Computed values

1. wurtz-stannite Ag₂S₄SiZn, B(Si) defect, 1 in 4: PET-OMat-S (machine-learned potential) ΔE_sub 1.4 eV
2. CaMoO₆Sc₂ (No. 146), N(O) defect (4-fold site), 1 in 24: DFT (r2SCAN) (remark: doubtful: the cells may differ in a second way, such as a distortion that only some of them made, so their differences needn't come from the stated change) ΔE_sub 2.6 eV
3. Al₃Cu₂ (No. 164), Hf(Al) defect (11-fold site), 1 in 27: PET-MAD-S 1.6 (machine-learned potential) ΔE_sub 0.9 eV
4. N₄Ta₂TiZr (No. 25), Pb(Ti) defect, 1 in 4: PET-MAD-S 1.6 (machine-learned potential) ΔE_sub 7.1 eV
5. RhRuSnZn (No. 216), Al(Zn) defect, 1 in 8: DFT (r2SCAN) ΔE_sub -1.2 eV
6. Sn₂Sr₃Zn₂ (No. 12), Y(Sr) defect (12-fold site), 1 in 15: BEEF-vdW (remark: doubtful: it includes the strain energy of another functional's geometry) ΔE_sub 0.4 eV
7. Pb7S5Se2 (C2/m), Sn substituting for Pb (site 4 of 4), 1 in 21: PET-MAD-S 1.6 (machine-learned potential) ΔE_sub 0.6 eV
8. O₂Si (No. 182), Cr(Si) defect, 1 in 12: r²SCAN+rVV10 ΔE_sub 3.9 eV
9. FeF3 (I41/amd), Zn substituting for Fe, 1 in 8: DFT-PBEsol ΔE_sub 0.7 eV
10. Ta2Rh5Ni (Pbam), Pt substituting for Ni, 1 in 4: DFT-PBEsol ΔE_sub -0.6 eV
11. S₇SeVW₃ (No. 156), Br(Se) defect, 1 in 4: r²SCAN+D3(BJ) ΔE_sub 1.0 eV
12. zircon-type O₄ScV (No. 141), Y(V) defect, 1 in 6: AM05 (remark: doubtful: it includes the strain energy of another functional's geometry) ΔE_sub 2.5 eV